## orthorhombic zinc tin nitride in Pna2₁
HSE06 results
theoretical minimum direct band gap: 1.41 eV
theoretical E_g^SOC: 1.41 eV
mass per unit volume: 6.55 g/cc
E_hull (compound itself excluded from the hull): 26 meV per atom

## bismuth copper oxyselenide in P4/nmm
r2SCAN+rVV10 results
E_form: -0.76 eV/atom

## Lu₂MgNi₉ in R3m
r²SCAN results
rms electron velocity at the Fermi level: 2.69 10⁵ m/s
ħω_p,a: 3.42 eV
plasma frequency along the b axis: 3.42 eV
ω_p,c: 2.33 eV

## palmierite-type barium orthovanadate(0001) surface
the study of adsorption in HSE06 (starting from r2SCAN's structures) results
H₂O adsorption energy (HSE06): -0.69 eV

## samarium scandate in Pnma
r2SCAN+rVV10 results
remark: 4f moments left out
magnetic moment per atom: 0.00 μ_B/atom

## NiPtF₆ in R3̄
r2SCAN+rVV10 results
maximum magnetic moment on an individual atom: 1.69 μB
volume magnetization μ_0M: 0.25 T
magnetic energy difference ΔE = E_other − E_FM (lowest-energy other order): 2 meV per magnetic atom
experimental value: saturation moment per atom 0.136 μB (LiSbF6 type, 4.2 K, magnetization vs 1/H)

## dizirconium silicide in I4/mcm, species: O2
r²SCAN results
energy release (−ΔE) on reactive uptake of O₂: 10.98 eV per molecule
first-step O₂ uptake by mass: 3.8 %

## ordered Ta₀.₅Nb₀.₅S₂(100) surface in Pmmn
r2SCAN+D4 results
E_vac − E_VBM: 6.19 eV

## Ta₂V₃Si(101̄1) surface in P6₃/mmc
PBEsol results
specific surface energy: 2.90 J m⁻²

## Ca₇Ga₃N₂(100) surface in Cmmm
r2SCAN+rVV10 results
E_vac − E_F: 2.81 eV

## Bi4Si3O12 in I-43d, interstitial Co
the study of a defect (r2SCAN, against HSE06's band edges) results
formation energy of the defect with the Fermi level at mid-gap, under growth conditions that favour it: 2.19 eV
formation energy of the interstitial with the Fermi level at midgap, referenced to the pure element: 2.16 eV

## Ba₃AsP₂ in P6̄2m
r2SCAN+rVV10 results
bulk modulus B: 40 GPa

## Mg4CdTe5 in I-4, (132) surface
r²SCAN results
specific surface energy: 0.36 J m⁻²

## AgCdInSe₃ in Cc, neutral silver vacancy, under silver-rich conditions
r2SCAN+rVV10 results
defect formation energy: 0.67 eV

## La₂Pd₄Ga₃(011) surface in Cmce
r²SCAN results
specific surface energy: 1.14 J m⁻²

## ordered Mg₀.₅Cd₀.₅Se in P4̄m2
HSE06 results
theoretical energy gap: 2.50 eV

## BaMg₂F₆(100) surface in P4/mmm
r²SCAN results
specific surface energy: 0.53 J m⁻²

## CaHfIr in P4/nmm
r²SCAN results
modulus of elasticity in shear: 18 GPa
modulus of elasticity: 49 GPa

## Sc₃Ga₅O₁₂ in Ia3̄d, iron in an interstitial position
r2SCAN, against HSE06's band edges results
position of the defect's donor level below E_CBM: 1.27 eV
deepest defect level measured from the nearest band edge: 2.17 eV

## Ga2MoO6 in P42/mnm
r2SCAN+rVV10 results
energy of the self-trapped hole level above the valence band maximum: 1.31 eV
hole self-trapping energy: 0.30 eV

## RhSbSe in P2₁3
HSE06 results
magnetic moment per atom: 0.00 μ_B/atom

## Sr₂LuRuO₆ double perovskite
r²SCAN results
E_form: -2.75 eV/atom

## Cu₈BeAl₇O₁₆ in R3̄m
B3LYP results
remark: the magnetic order is undecided
maximum magnetic moment on an individual atom: 0.15 μB
volume magnetization μ_0M: 0.04 T

## MgBeTe2 in I-42d, interstitial Be
the study of a defect (r2SCAN+rVV10, against HSE06's band edges) results
formation energy of the defect with the Fermi level at mid-gap, under growth conditions that favour it: 2.80 eV
formation energy of the interstitial with the Fermi level at midgap, referenced to the pure element: 2.80 eV